Calculated properties

Compound; Space group; System; Theory; Calculated bandgap energy [eV]; expt.
ZrSSe; -; two-dimensional (2D) nanosheet, in the unit cell of PtSSe; DFT (PBE); 0.5; -
Hf2ZrGeO8; R3m; -; r2SCAN meta-GGA; 2.8; -
Li2SrSiO4; P3121, no. 152; -; PBE0@PBE; 7.3; -
Al2PAs; R3m, no. 160; -; DFT (PBEsol); 1.3; -
WS2; P63/mmc, no. 194; -; optB86b-vdW; 0.9; band gap = 1.35 eV (2H, single crystal, 300 K, indirect, optical absorption)
SrPbCrNbO6; F-43m; -; PBE0; 4.0; -
2H-MoTe2; -; uniaxial strain ε = +1.2% along [1-100]; rVV10; 0.7; unstrained MoTe2 (P63/mmc): band gap = 1.0 eV (indirect, bulk)
spinel LiCr2O4; -; in the unit cell of LiMo2O4; DFT-LDA; 0.0; -
w-BN; -; -; PBEsol0; 7.3; BN (h-BN, P63/mmc): band gap = 6.1 eV
cubic Laves phase SrPd2; Fd-3m; -; WC+U; 0.0; -
InGaAsBi; Pmm2, no. 25; -; revTPSS; 0.0; -
CsGa7; R-3m, no. 166; uniaxial ε_[0001] = +2%, ε⊥ = 0; WC; 0.0; -